Simulation summary

compound & symmetry & system & theory & remark & effective mass of electrons [mₑ] & measured \\
\hline
rhombohedral S & R-3 & at 1 GPa & LDA & doubtful & 3.02 & - \\
hexagonal Ge2Bi2Te5 & #164 & -0.8% biaxial strain in the (0001) plane & rev-vdW-DF2 & doubtful & 0.10 & - \\
SbNO & #24 & -3% uniaxial strain along [001] & r2SCAN & - & 0.44 & - \\
MgZnMo2O8 & P2 & +2.25% shear strain between [010] and [001] & PBEsol & - & 1.42 & - \\
C12H6N2O2S & #14 & at 2 GPa & HSE06+D3 & - & 3.33 & - \\
beta-NaFeO2-type MgSiN2 & - & +1.6% uniaxial strain along [001], other dimensions held & r2SCAN & - & 0.36 & - \\
Ba6SSe3Te2 & C2/m & - & r2SCAN & doubtful & 0.41 & - \\
CTe2 & #136 & - & rev-vdW-DF2 & - & 0.61 & - \\
Cd2GeO4 & #55 & - & r2SCAN & - & 0.18 & Cd2GeO4 (amorphous): electron mass 0.33 m_e \\
BaGa2HfO6 & P4/mmm & - & PBEsol & - & 0.55 & - \\
AlRbAsH & #186 & on the lattice of RbAlPH & HSEsol & - & 0.42 & - \\
Sr2AuAsO6 & C2/m & +1.5% biaxial strain in the (010) plane & r2SCAN & - & 3.64 & - \\
KO & #64 & -0.75% uniaxial strain along [100] & LDA & - & 0.94 & - \\
thortveitite-type In2Si2O7 & - & -1.5% biaxial strain in the (010) plane & r2SCAN & - & 0.38 & - \\
SnTiCa2O6 & #225 & - & PBEsol & doubtful & 2.07 & - \\
Li2SrCrO4 & I-42m & - & OFR2 & - & 2.28 & - \\